Calculated properties

compound  system  method  remark  log₁₀ of the rate coefficient in cm³ molecule⁻¹ s⁻¹ at 100 °C in the high-pressure limit  log₁₀ of the rate coefficient in cm³ molecule⁻¹ s⁻¹ at 200 °C in the high-pressure limit  log₁₀ of the rate coefficient in cm³ molecule⁻¹ s⁻¹ at 300 °C in the high-pressure limit  log₁₀ of the rate coefficient in cm³ molecule⁻¹ s⁻¹ at 400 °C in the high-pressure limit
gas-phase reaction SiHCl$_{2}$F + HF → SiHClF$_{2}$ + HCl  -  transition-state theory with Eckart tunneling on PW6B95-D3(BJ)//ωB97X-D3(BJ)  the same calculation in ωB97M-V missed its lab check on rates  -27.6  -24.5  -22.5  -21.1
gas-phase reaction RuCp2 + Si(NH2)(OSiH3)3 → Ru(NH2)Cp + Si(OSiH3)3(cyclo[CHCHCHCHCH])  second reactant: a molecular model of an amino group on oxide; surface modeled: silicon oxynitride  transition-state theory with Eckart tunneling on PBE0-D3(BJ)//ωB97X-D3(BJ)  not checked against measurements; another of the model's groups binds in the highest saddle, which may lie too low  -54.6  -45.5  -40.5  -37.1
the gas-phase ligand exchange Ru(CH2CHCH2)2(cod) + Si2H6 → RuH(CH2CHCH2)(cod) + CH2CHCH2SiH2SiH3  cod: 1,5-cyclooctadiene  transition-state theory with Eckart tunneling on PW6B95-D3(BJ)//ωB97X-D3(BJ)  not checked against measurements  -29.1  -26.0  -24.0  -22.6
gas-phase abstraction Ir(CH3NC(CH3)NCH3)(CO)$_{2}$ + CH$_{3}$ → Ir(CH$_{3}$NC(CH$_{2}$)NCH$_{3}$)(CO)$_{2}$ + CH$_{4}$  Me-amd: N,N'-dimethylacetamidinate  transition-state theory with Eckart tunneling on ωB97M-V//ωB97X-D3(BJ)  not checked against measurements  -18.5  -17.6  -16.9  -16.4
the gas-phase abstraction W(CH3)6 + OH → W(CH2)(CH3)5 + H2O  -  transition-state theory with Eckart tunneling on r2SCAN-D4//ωB97X-D3(BJ)  not checked against measurements; overstated, as the saddle lies below the reactants  -9.4  -9.7  -10.1  -10.4
gas-phase reaction Al(CH$_{3}$)I$_{2}$ + HI → AlI$_{3}$ + CH$_{4}$  -  transition-state theory with Eckart tunneling on CCSD(T)//ωB97X-D3(BJ)  the same calculation in ωB97M-V missed its lab check on rates; its basis overbinds saddles with such heavy atoms, so the barrier is probably too low  -17.8  -17.0  -16.5  -16.1
metathesis reaction RhCl(CO)$_{2}$ + SiF$_{4}$ → RhF(CO)$_{2}$ + SiClF$_{3}$ in the gas phase  -  transition-state theory with Eckart tunneling on r2SCAN-D4//ωB97X-D3(BJ)  not checked against measurements; in ωB97M-V at 300 °C it's limited by the products' separation, so only an upper bound; overstated, as the saddle lies below the reactants  -24.8  -21.3  -19.0  -17.4
gas-phase abstraction pathway from SiH$_{2}$I$_{2}$ + NH$_{2}$ to SiHI$_{2}$ + NH$_{3}$  -  transition-state theory with Eckart tunneling on r2SCAN-D4//ωB97X-D3(BJ)  -  -11.9  -12.0  -12.1  -12.2
silyl-transfer reaction HfI$_{4}$ + SiHCl$_{3}$ → Hf(SiCl$_{3}$)I$_{3}$ + HI in the gas phase  -  transition-state theory with Eckart tunneling on PBE0-D3(BJ)//ωB97X-D3(BJ)  not checked against measurements  -37.7  -32.8  -29.6  -27.3
bimolecular oxidative-addition reaction between W(CO)$_{5}$(g) and H$_{2}$S(g) producing WH(SH)(CO)$_{5}$(g)  -  transition-state theory with Eckart tunneling on PBE0-D3(BJ)//ωB97X-D3(BJ)  the same calculation in ωB97M-V missed its lab check on rates; overstated, as the saddle lies below the reactants; may be far slower at low pressure  -10.0  -10.5  -10.9  -11.1
the gas-phase abstraction IrCl(CO)3 + CH3 → Ir(CO)3 + CH3Cl  -  transition-state theory with Eckart tunneling on r2SCAN-D4//ωB97X-D3(BJ)  not checked against measurements; strong spin-orbit coupling is left out  -20.0  -18.4  -17.3  -16.5
gas-phase abstraction Ti(CH3CH(CH3)O)4 + CH3 → Ti(CH3CH(CH3)O)3(CH3C(CH3)O) + CH4  -  transition-state theory with Eckart tunneling on PW6B95-D3(BJ)//ωB97X-D3(BJ)  not checked against measurements  -15.0  -14.5  -14.2  -13.9